Relaxed structures from a DFT study of Tl on Si's site at the 90° Shockley partial in Si (Fd-3m)

They can include metastable forms and reference structures, such as a clean host or a free molecule. Learned potentials proposed many of the starting structures, and made any amorphous part.

The defect in the dipole's cell (Si575Tl, charge -1), relaxed in r2SCAN:
576
Lattice="18.8602 -18.9094 0.0129 21.0645 18.9094 -0.0214 0 0 15.3992" pbc="T T T"
Si 19.64 -16.152 0.018
Si 21.827 -15.352 0.019
Si 15.071 -13.002 0.016
Si 21.735 -12.997 0.014
Si 17.292 -12.204 0.017
Si 23.918 -12.172 0.012
Si 10.55 -9.87 0.019
Si 17.263 -9.839 0.013
Si 23.889 -9.834 0.008
Si 19.488 -9.053 0.012
Si 19.521 -6.692 0.012
Si 26.105 -6.73 0
Si 28.308 -5.974 0.021
Si 8.259 -5.884 0.011
Si 15.07 -5.897 0.006
Si 21.748 -5.902 0.008
Si 28.351 -3.649 0.027
Si 15.168 -3.531 0.005
Si 21.857 -3.543 0.01
Si 3.679 -2.756 0.02
Si 17.442 -2.757 0.005
Si 24.093 -2.755 0.001
Si 17.739 -0.408 0.014
Si 1.089 0.396 0.03
Si 19.977 0.397 -0.003
Si 20.262 2.747 0.008
Si 34.009 2.694 0.019
Si 7.342 2.79 0.001
Si 13.745 2.894 0.017
Si 29.339 3.422 0.029
Si 22.513 3.541 0.009
Si 36.217 3.541 0.004
Si 15.954 3.604 0.007
Si 29.364 5.822 0.022
Si 16.016 5.939 0.009
Si 22.619 5.9 0.006
Si 31.612 6.637 0.004
Si 18.226 6.711 0.004
Si 24.865 6.676 0.01
Si 24.893 9.044 0.005
Si 11.644 9.065 -0.01
Si 18.247 9.058 0.005
Si 13.849 9.832 0.023
Si 27.127 9.831 0.016
Si 20.455 9.851 -0.001
Si 20.419 12.207 -0.003
Si 27.102 12.206 0.002
Si 16.013 12.957 -0.013
Si 22.629 12.996 -0.004
Si 22.535 15.355 -0.007
Si 18.097 16.143 -0.014
Si 30.553 -2.994 0.102
Si 3.353 -0.397 0.081
Si 7.632 0.427 0.071
Si 13.821 12.165 0.054
Si 13.348 0.612 0.263
Tl 31.033 -0.523 0.614
Si 11.136 0.616 1.255
Si 11.72 -3.425 1.806
Si 33.43 -0.571 1.762
Si 10.58 2.867 1.76
Si 16.323 -16.148 1.941
Si 18.523 -15.346 1.944
Si 18.424 -12.989 1.939
Si 25.026 -12.961 1.923
Si 13.895 -12.26 1.94
Si 20.63 -12.199 1.937
Si 13.893 -9.866 1.931
Si 20.598 -9.843 1.934
Si 27.188 -9.821 1.907
Si 16.132 -9.064 1.94
Si 29.406 -9.093 1.927
Si 9.431 -9.042 1.944
Si 22.805 -9.043 1.935
Si 29.405 -6.774 1.932
Si 16.167 -6.688 1.941
Si 22.834 -6.692 1.934
Si 9.435 -6.638 1.931
Si 18.413 -5.909 1.937
Si 25.048 -5.91 1.925
Si 11.687 -5.824 1.87
Si 25.146 -3.555 1.93
Si 4.833 -3.533 1.949
Si 18.519 -3.545 1.94
Si 33.753 -2.872 1.939
Si 20.77 -2.753 1.93
Si 14.057 -2.702 1.908
Si 21.047 -0.401 1.915
Si 27.59 -0.412 1.914
Si 23.32 0.385 1.869
Si 37.711 0.401 1.911
Si 23.625 2.736 1.921
Si 4.077 2.76 1.934
Si 16.968 2.754 1.936
Si 32.725 3.369 1.94
Si 19.194 3.546 1.934
Si 25.921 3.483 1.918
Si 6.228 3.607 1.905
Si 12.713 3.73 1.921
Si 32.719 5.788 1.928
Si 19.298 5.901 1.929
Si 25.992 5.863 1.923
Si 12.736 6.037 1.93
Si 14.951 6.739 1.933
Si 21.522 6.697 1.929
Si 8.343 6.766 1.863
Si 28.266 9.029 1.938
Si 14.954 9.067 1.943
Si 21.555 9.058 1.927
Si 23.78 9.847 1.926
Si 17.152 9.852 1.928
Si 17.112 12.196 1.924
Si 23.754 12.212 1.924
Si 19.305 12.993 1.921
Si 25.978 13.01 1.927
Si 19.206 15.345 1.912
Si 21.394 16.144 1.915
Si 21.083 18.504 1.923
Si 31.599 -6.002 2.027
Si 27.363 -2.781 1.951
Si 7.058 -2.706 1.957
Si 14.529 -0.374 2.009
Si 4.484 0.414 2.001
Si 16.746 0.4 1.96
Si 28.253 6.63 1.962
Si 31.575 -3.677 2.063
Si 6.796 -0.339 2.107
Si 30.352 2.693 2.061
Si 29.691 0.461 2.495
Si 11.236 -0.343 3.462
Si 34.339 0.35 3.723
Si 9.47 3.683 3.695
Si 26.091 -9.068 3.838
Si 12.777 -9.031 3.848
Si 26.095 -6.74 3.849
Si 12.793 -6.632 3.825
Si 24.07 -2.763 3.85
Si 10.659 -2.649 3.754
Si 24.267 -0.407 3.845
Si 36.616 -0.409 3.817
Si 1.106 0.404 3.845
Si 26.478 0.364 3.798
Si 33.999 2.707 3.837
Si 13.686 2.782 3.827
Si 22.524 3.539 3.844
Si 36.217 3.536 3.839
Si 22.629 5.903 3.847
Si 9.452 6.006 3.764
Si 24.876 6.683 3.843
Si 18.236 9.04 3.849
Si 24.91 9.059 3.845
Si 20.411 12.196 3.846
Si 27.145 12.254 3.846
Si 22.618 12.986 3.846
Si 22.518 15.343 3.84
Si 18.107 16.144 3.842
Si 19.648 -16.146 3.869
Si 21.834 -15.343 3.87
Si 15.069 -13.009 3.86
Si 21.736 -12.992 3.862
Si 17.291 -12.212 3.862
Si 23.928 -12.194 3.857
Si 10.548 -9.87 3.865
Si 23.892 -9.851 3.855
Si 17.264 -9.848 3.86
Si 19.487 -9.061 3.859
Si 19.52 -6.702 3.858
Si 28.309 -6.034 3.851
Si 15.054 -5.87 3.864
Si 21.742 -5.907 3.857
Si 8.322 -5.804 3.864
Si 28.33 -3.725 3.862
Si 21.846 -3.552 3.853
Si 34.817 -3.622 3.875
Si 15.127 -3.494 3.869
Si 8.311 -3.389 3.854
Si 3.654 -2.765 3.864
Si 17.421 -2.744 3.866
Si 3.338 -0.404 3.869
Si 17.721 -0.395 3.92
Si 13.432 0.425 3.901
Si 19.99 0.396 3.871
Si 20.272 2.747 3.855
Si 26.986 2.695 3.884
Si 7.297 2.891 3.857
Si 15.903 3.553 3.856
Si 15.994 5.905 3.857
Si 29.347 5.854 3.937
Si 31.608 6.638 3.859
Si 18.209 6.689 3.852
Si 11.644 6.771 3.852
Si 11.64 9.09 3.858
Si 13.86 9.81 3.879
Si 20.444 9.84 3.851
Si 27.149 9.862 3.854
Si 13.844 12.129 3.907
Si 16.022 12.95 3.867
Si 30.458 -2.843 4.002
Si 29.311 3.467 3.997
Si 7.709 0.602 4.122
Si 29.87 -0.607 4.591
Si 9.911 0.607 5.123
Si 27.657 -0.618 5.552
Si 10.448 2.851 5.628
Si 11.71 -3.435 5.739
Si 33.426 -0.428 5.716
Si 37.737 0.399 5.725
Si 8.359 6.749 5.713
Si 16.307 -16.155 5.79
Si 18.513 -15.356 5.794
Si 18.416 -12.997 5.791
Si 25.025 -12.944 5.795
Si 13.942 -12.206 5.785
Si 20.624 -12.208 5.789
Si 20.588 -9.853 5.787
Si 13.915 -9.831 5.772
Si 27.196 -9.827 5.758
Si 22.795 -9.062 5.78
Si 29.402 -9.063 5.792
Si 9.428 -9.045 5.791
Si 16.15 -9.048 5.782
Si 16.179 -6.682 5.779
Si 22.815 -6.716 5.782
Si 29.399 -6.74 5.797
Si 9.433 -6.645 5.787
Si 31.603 -5.995 5.832
Si 18.423 -5.907 5.782
Si 25.024 -5.947 5.775
Si 11.681 -5.832 5.764
Si 25.081 -3.614 5.78
Si 4.818 -3.549 5.779
Si 18.529 -3.548 5.78
Si 27.288 -2.904 5.77
Si 20.777 -2.752 5.78
Si 33.706 -2.794 5.777
Si 7.028 -2.709 5.771
Si 14.018 -2.696 5.818
Si 21.044 -0.401 5.796
Si 4.325 0.408 5.819
Si 16.588 0.405 5.845
Si 23.273 0.406 5.782
Si 16.955 2.746 5.783
Si 4.082 2.772 5.782
Si 23.592 2.754 5.784
Si 19.189 3.538 5.776
Si 25.866 3.529 5.78
Si 32.865 3.511 5.79
Si 6.238 3.63 5.8
Si 12.661 3.582 5.754
Si 12.705 5.927 5.762
Si 19.296 5.898 5.776
Si 25.968 5.897 5.782
Si 32.785 5.883 5.778
Si 14.919 6.69 5.785
Si 21.523 6.688 5.773
Si 28.218 6.689 5.821
Si 14.94 9.028 5.798
Si 21.554 9.049 5.772
Si 28.251 9.067 5.795
Si 17.147 9.813 5.779
Si 23.78 9.834 5.772
Si 17.123 12.153 5.775
Si 23.749 12.199 5.767
Si 19.307 12.986 5.773
Si 25.97 12.997 5.769
Si 19.218 15.343 5.765
Si 21.406 16.145 5.769
Si 21.13 18.512 5.756
Si 31.574 -3.668 5.871
Si 6.531 -0.374 5.881
Si 14.265 -0.335 5.947
Si 30.637 2.689 5.886
Si 31.24 0.379 6.184
Si 9.817 -0.373 7.308
Si 26.731 0.334 7.542
Si 10.409 -2.681 7.596
Si 24.422 -0.408 7.645
Si 34.518 0.364 7.61
Si 9.467 3.675 7.587
Si 9.444 5.998 7.64
Si 19.649 -16.149 7.719
Si 21.835 -15.347 7.719
Si 15.073 -12.998 7.716
Si 21.742 -12.99 7.714
Si 17.294 -12.203 7.717
Si 23.926 -12.16 7.712
Si 10.548 -9.864 7.718
Si 17.262 -9.838 7.713
Si 23.901 -9.819 7.708
Si 12.784 -9.053 7.698
Si 19.487 -9.053 7.711
Si 26.109 -9.037 7.684
Si 12.813 -6.667 7.676
Si 19.518 -6.693 7.712
Si 26.129 -6.698 7.699
Si 8.259 -5.881 7.71
Si 15.069 -5.897 7.706
Si 21.745 -5.903 7.708
Si 28.343 -5.931 7.719
Si 28.387 -3.585 7.726
Si 34.807 -3.631 7.681
Si 8.186 -3.509 7.699
Si 15.167 -3.531 7.705
Si 21.847 -3.544 7.709
Si 3.682 -2.757 7.721
Si 17.439 -2.757 7.706
Si 24.079 -2.754 7.701
Si 17.732 -0.407 7.717
Si 36.734 -0.41 7.665
Si 1.11 0.4 7.735
Si 19.967 0.398 7.702
Si 20.255 2.748 7.708
Si 27.016 2.694 7.665
Si 34.018 2.702 7.717
Si 7.342 2.79 7.7
Si 13.746 2.892 7.716
Si 29.329 3.436 7.739
Si 22.504 3.545 7.709
Si 36.228 3.546 7.706
Si 15.956 3.599 7.706
Si 29.357 5.836 7.72
Si 16.02 5.932 7.707
Si 22.614 5.904 7.706
Si 31.608 6.644 7.701
Si 11.648 6.74 7.681
Si 18.228 6.708 7.704
Si 24.858 6.68 7.709
Si 24.89 9.048 7.704
Si 11.645 9.062 7.687
Si 18.25 9.054 7.706
Si 13.851 9.825 7.719
Si 20.457 9.848 7.699
Si 27.121 9.845 7.717
Si 13.826 12.159 7.746
Si 20.424 12.203 7.696
Si 27.099 12.215 7.703
Si 16.021 12.942 7.687
Si 22.632 12.994 7.696
Si 22.539 15.352 7.694
Si 18.106 16.133 7.687
Si 30.604 -2.852 7.84
Si 3.367 -0.396 7.784
Si 7.634 0.428 7.77
Si 13.349 0.611 7.963
Si 31.148 -0.607 8.357
Si 11.136 0.615 8.954
Si 33.349 -0.605 9.377
Si 11.72 -3.424 9.506
Si 10.58 2.866 9.459
Si 16.332 -16.147 9.641
Si 18.53 -15.345 9.643
Si 18.426 -12.988 9.638
Si 25.027 -12.96 9.622
Si 13.896 -12.257 9.639
Si 20.633 -12.198 9.636
Si 13.892 -9.864 9.63
Si 20.599 -9.842 9.633
Si 27.189 -9.82 9.605
Si 16.132 -9.064 9.639
Si 29.407 -9.097 9.623
Si 9.431 -9.038 9.644
Si 22.806 -9.042 9.634
Si 29.402 -6.778 9.629
Si 16.165 -6.687 9.641
Si 22.834 -6.692 9.631
Si 9.435 -6.635 9.631
Si 18.412 -5.908 9.638
Si 25.049 -5.91 9.624
Si 11.687 -5.823 9.57
Si 25.137 -3.558 9.625
Si 18.515 -3.544 9.641
Si 33.751 -2.898 9.629
Si 20.765 -2.752 9.632
Si 14.057 -2.701 9.609
Si 21.038 -0.4 9.619
Si 27.584 -0.428 9.568
Si 23.307 0.39 9.574
Si 37.732 0.403 9.607
Si 23.617 2.74 9.62
Si 4.081 2.761 9.634
Si 16.967 2.754 9.639
Si 32.732 3.38 9.632
Si 19.192 3.546 9.637
Si 25.911 3.491 9.616
Si 6.231 3.608 9.605
Si 12.713 3.728 9.62
Si 32.719 5.797 9.622
Si 19.297 5.901 9.632
Si 25.986 5.869 9.622
Si 12.737 6.035 9.629
Si 14.954 6.732 9.629
Si 21.521 6.698 9.631
Si 8.344 6.767 9.561
Si 28.262 9.041 9.634
Si 14.958 9.057 9.635
Si 21.555 9.058 9.629
Si 17.154 9.848 9.628
Si 23.78 9.847 9.628
Si 17.116 12.193 9.627
Si 23.755 12.212 9.625
Si 19.31 12.988 9.621
Si 25.977 13.013 9.63
Si 19.21 15.338 9.614
Si 21.397 16.142 9.615
Si 21.098 18.503 9.62
Si 31.596 -6.017 9.71
Si 4.835 -3.532 9.651
Si 27.353 -2.787 9.651
Si 7.059 -2.706 9.657
Si 14.528 -0.374 9.712
Si 4.493 0.415 9.703
Si 16.744 0.4 9.665
Si 30.375 2.647 9.721
Si 28.245 6.646 9.653
Si 31.577 -3.692 9.771
Si 6.802 -0.339 9.807
Si 29.778 0.336 9.973
Si 11.234 -0.342 11.163
Si 34.301 0.337 11.376
Si 9.47 3.682 11.395
Si 26.09 -9.071 11.537
Si 12.777 -9.031 11.547
Si 26.093 -6.744 11.548
Si 12.792 -6.631 11.525
Si 28.307 -6.042 11.549
Si 24.074 -2.76 11.547
Si 10.659 -2.649 11.454
Si 24.297 -0.404 11.529
Si 36.599 -0.415 11.475
Si 1.114 0.405 11.543
Si 26.52 0.364 11.485
Si 33.995 2.701 11.527
Si 13.686 2.782 11.528
Si 22.524 3.539 11.548
Si 36.215 3.532 11.534
Si 22.629 5.904 11.55
Si 9.452 6.005 11.463
Si 24.876 6.684 11.546
Si 11.644 6.77 11.55
Si 24.91 9.06 11.547
Si 20.411 12.196 11.549
Si 27.145 12.254 11.548
Si 22.619 12.986 11.547
Si 22.519 15.342 11.541
Si 18.106 16.143 11.538
Si 19.651 -16.146 11.569
Si 21.836 -15.343 11.569
Si 15.067 -13.011 11.558
Si 21.736 -12.993 11.562
Si 17.29 -12.214 11.561
Si 23.927 -12.195 11.557
Si 10.548 -9.87 11.563
Si 23.891 -9.852 11.555
Si 17.263 -9.849 11.559
Si 19.488 -9.061 11.557
Si 19.521 -6.701 11.556
Si 15.054 -5.87 11.564
Si 21.744 -5.905 11.555
Si 8.322 -5.804 11.566
Si 28.329 -3.734 11.555
Si 34.809 -3.606 11.589
Si 15.127 -3.493 11.571
Si 21.848 -3.55 11.551
Si 8.311 -3.389 11.555
Si 3.655 -2.765 11.565
Si 17.421 -2.744 11.568
Si 3.343 -0.404 11.568
Si 17.722 -0.395 11.625
Si 13.429 0.425 11.602
Si 19.993 0.395 11.578
Si 20.272 2.747 11.557
Si 26.984 2.699 11.574
Si 7.297 2.891 11.556
Si 15.902 3.554 11.558
Si 29.348 5.845 11.602
Si 15.993 5.906 11.559
Si 31.61 6.636 11.556
Si 18.208 6.69 11.554
Si 18.236 9.04 11.551
Si 11.639 9.088 11.555
Si 13.863 9.799 11.565
Si 20.444 9.839 11.553
Si 27.149 9.862 11.556
Si 13.848 12.115 11.59
Si 16.018 12.958 11.561
Si 30.468 -2.88 11.701
Si 29.312 3.459 11.651
Si 7.709 0.602 11.824
Si 29.905 -0.621 12.154
Si 9.91 0.608 12.825
Si 27.718 -0.624 13.224
Si 10.448 2.852 13.328
Si 11.71 -3.436 13.439
Si 33.429 -0.407 13.393
Si 37.717 0.398 13.399
Si 8.357 6.744 13.412
Si 21.116 18.512 13.439
Si 16.302 -16.156 13.486
Si 18.508 -15.358 13.491
Si 18.414 -12.999 13.49
Si 25.023 -12.947 13.495
Si 13.946 -12.201 13.484
Si 20.622 -12.209 13.488
Si 20.587 -9.854 13.485
Si 13.919 -9.828 13.471
Si 27.193 -9.834 13.458
Si 22.794 -9.062 13.479
Si 29.398 -9.069 13.49
Si 9.43 -9.05 13.492
Si 16.153 -9.046 13.482
Si 16.183 -6.68 13.478
Si 22.816 -6.715 13.48
Si 29.394 -6.749 13.498
Si 9.434 -6.648 13.487
Si 31.609 -6.032 13.514
Si 18.427 -5.905 13.481
Si 25.025 -5.947 13.474
Si 11.681 -5.833 13.464
Si 4.818 -3.551 13.48
Si 25.09 -3.61 13.474
Si 18.534 -3.547 13.48
Si 27.301 -2.907 13.467
Si 20.784 -2.752 13.481
Si 33.68 -2.781 13.484
Si 7.027 -2.709 13.471
Si 14.017 -2.696 13.519
Si 21.067 -0.402 13.494
Si 4.322 0.407 13.521
Si 16.587 0.406 13.547
Si 23.308 0.4 13.479
Si 16.955 2.748 13.485
Si 30.633 2.729 13.529
Si 4.081 2.771 13.483
Si 23.602 2.751 13.482
Si 19.19 3.539 13.478
Si 25.876 3.525 13.482
Si 32.868 3.517 13.483
Si 6.237 3.628 13.5
Si 12.66 3.585 13.455
Si 12.704 5.93 13.462
Si 19.296 5.898 13.478
Si 25.974 5.892 13.481
Si 32.793 5.886 13.477
Si 14.917 6.696 13.484
Si 21.524 6.688 13.476
Si 28.23 6.667 13.511
Si 14.937 9.035 13.498
Si 21.554 9.049 13.475
Si 28.257 9.051 13.489
Si 17.143 9.82 13.477
Si 23.78 9.834 13.474
Si 17.116 12.163 13.475
Si 23.749 12.199 13.469
Si 19.303 12.99 13.471
Si 25.97 12.995 13.471
Si 19.213 15.347 13.467
Si 21.403 16.147 13.466
Si 31.574 -3.723 13.561
Si 6.53 -0.374 13.583
Si 14.265 -0.335 13.647
Si 31.255 0.459 13.658
Si 9.816 -0.374 15.009
Si 26.792 0.327 15.243
Si 10.408 -2.682 15.296
Si 24.465 -0.412 15.345
Si 36.728 -0.4 15.347
Si 34.515 0.36 15.323
Si 9.466 3.676 15.287
Si 9.443 5.999 15.341
Si 12.785 -9.054 15.398
Si 26.093 -9.061 15.384
Si 12.814 -6.669 15.375
Si 34.795 -3.615 15.386
Si 8.185 -3.511 15.398
Si 27.03 2.688 15.365
Si 11.647 6.742 15.382
